crystal  symmetry  measured  theory  result
orthorhombic As2 Ca2 Cd1  Cmc2₁, orthorhombic  -  r2SCAN, of the electrons alone, at long wavelengths  birefringence 0.093; refractive index 3.040
rhombohedral O13 Pb3 Ta4  R3m, rhombohedral  -  HSE06, of the electrons alone, at long wavelengths  birefringence 0.087; refractive index 2.202
orthorhombic Cu1 Hf1 K1 S3  Cmcm, orthorhombic  -  r2SCAN, of the electrons alone, at long wavelengths  birefringence 0.749
CdAtIO6  P212121  -  r2SCAN, of the electrons alone, at long wavelengths  birefringence 0.064; refractive index 2.135
BaCd2P2  P-3m1  -  r2SCAN, of the electrons alone, at long wavelengths  birefringence 0.144; refractive index 3.180
Be2AlF7  R-3  -  r2SCAN, of the electrons alone, at long wavelengths  birefringence 0.006; refractive index 1.319
monoclinic Au1 Na1 Te1  P2₁/m, monoclinic  -  r2SCAN, of the electrons alone, at long wavelengths  birefringence 0.728; refractive index 2.602
tetragonal Hg1 Rb2 S2  I4/mmm, tetragonal  -  r2SCAN, of the electrons alone, at long wavelengths  birefringence 0.337; refractive index 1.764
tetragonal Be1 C2 Li2 N4  I4̄2d, tetragonal  -  HSE06, of the electrons alone, at long wavelengths  birefringence 0.445; refractive index 1.628
orthorhombic F6 Pb2 Sn1  Cmcm, orthorhombic  -  r2SCAN, of the electrons alone, at long wavelengths  birefringence 0.022; refractive index 1.770
orthorhombic rubidium germanium bromide (RbGeBr₃)  Pna2₁, orthorhombic  -  r2SCAN, of the electrons alone, at long wavelengths  birefringence 0.052; refractive index 2.015
monoclinic thallium tetrafluoroaluminate (TlAlF₄)  C2/c, monoclinic  -  HSE06, of the electrons alone, at long wavelengths  birefringence 0.099; refractive index 1.616
hexagonal Ba1 Cl3 F3 Pb2  P6̄2m, hexagonal  -  HSE06, of the electrons alone, at long wavelengths  birefringence 0.143; refractive index 1.978
monoclinic lithium thiocyanate (LiSCN)  C2/m, monoclinic  -  r2SCAN, of the electrons alone, at long wavelengths  birefringence 0.440; refractive index 1.702
orthorhombic Cu1 K2 P1  Cmcm, orthorhombic  -  r2SCAN, of the electrons alone, at long wavelengths  birefringence 0.580; refractive index 2.406
monoclinic Ba1 C2 N2 Se2  C2/c, monoclinic  -  r2SCAN, of the electrons alone, at long wavelengths  birefringence 0.311; refractive index 1.871
vysotskite (palladium sulfide)  -  -  r2SCAN, of the electrons alone, at long wavelengths  birefringence 0.378; refractive index 4.427
SrSiF6  R-3m  -  r2SCAN, of the electrons alone  birefringence 0.023; refractive index 1.461
tetragonal Au1 Cs1 S2  P4/mbm, tetragonal  -  r2SCAN, of the electrons alone, at long wavelengths  birefringence 1.009; refractive index 2.398
monoclinic hafnium trisulfide (HfS₃)  P2₁/m, monoclinic  -  r2SCAN, of the electrons alone, at long wavelengths  birefringence 0.510; refractive index 2.608
orthorhombic Cu1 Se2 Te1 Th1 Tl1  Cmcm, orthorhombic  -  r2SCAN, of the electrons alone, at long wavelengths  birefringence 0.312; refractive index 2.820
tetragonal potassium tetrafluoroborate (KBF₄)  I4₁/amd, tetragonal  KBF4 (Pnma): size of the birefringence = 0.001; KBF4 (avogadrite, Pnma): refractive index = 1.3 (at 589 nm)  r2SCAN, of the electrons alone, at long wavelengths  birefringence 0.018; refractive index 1.326
M'-YTaO4  P2/c  -  HSE06, of the electrons alone, at long wavelengths  birefringence 0.083; refractive index 2.018
rhombohedral indium fluoride (InF₃)  R3̄c, rhombohedral  refractive index = 1.453 (at 589 nm, only one index listed)  HSE06, of the electrons alone, at long wavelengths  birefringence 0.005; refractive index 1.430
hexagonal Cd1 K6 Te4  P6₃mc, hexagonal  -  r2SCAN, of the electrons alone, at long wavelengths  birefringence 0.040; refractive index 1.986
rhombohedral calcium hexafluorosilicate (CaSiF₆)  R3̄, rhombohedral  -  r2SCAN, of the electrons alone, at long wavelengths  birefringence 0.007; refractive index 1.399
rhombohedral lithium metavanadate (LiVO₃)  R3c, rhombohedral  -  r2SCAN, of the electrons alone, at long wavelengths  birefringence 0.284; refractive index 2.353
CsBiCl2F2  Cmcm  -  r2SCAN, of the electrons alone, at long wavelengths  birefringence 0.339; refractive index 1.760
monoclinic bismuth arsenate (BiAsO₄)  P2₁/m, monoclinic  BiAsO4 (tetrarooseveltite, scheelite type, I41/a): refractive index = 2.2 (at 589 nm, mean index)  r2SCAN, of the electrons alone, at long wavelengths  birefringence 0.176; refractive index 2.034
elpasolite cesium sodium lanthanum chloride  Fm3̄m, cubic  -  r2SCAN, of the electrons alone  birefringence 0.000; refractive index 1.630
CuSeCN  P63mc  -  r2SCAN, of the electrons alone, at long wavelengths  birefringence 0.453; refractive index 2.149
monoclinic Rb2 Te5  C2/m, monoclinic  -  r2SCAN, of the electrons alone, at long wavelengths  birefringence 1.243; refractive index 3.440